Simulation summary

- ordered Ge$_{0.5}$Si$_{0.5}$O$_{2}$ in F$\bar{4}$3m, cubic: MACE-MPA-0+D3(BJ) (machine-learned potential) shear modulus (Hill average) 41.97 GPa, Young's modulus (Hill average) 113.7 GPa, elastic constant C11 160.0 GPa, elastic constant C12 115.5 GPa, elastic constant C44 64.07 GPa, Poisson's ratio (Hill average) 0.355
- AlInSc$_{2}$N$_{4}$ in R$\bar{3}$m, rhombohedral, +2% [0001] uniaxial strain: DFT (PBEsol) mean transverse strain -0.354 %
- AlGaNP in Pmc2$_{1}$, orthorhombic, ε$_{biax}$ = +1.5% in the (001) plane: DFT (PBEsol) energy relative to the unstrained cell 5.088 meV/atom, mean in-plane stress, positive in tension 3.587 GPa
- AlGa$_{2}$PAs$_{2}$ in I$\bar{4}$m2, tetragonal, ε$_{biax}$ = -1.2% in the (100) plane: DFT (PBEsol) (remark: doubtful) mean electronic relative permittivity 11.18, long-wavelength refractive index (mean over directions) 3.343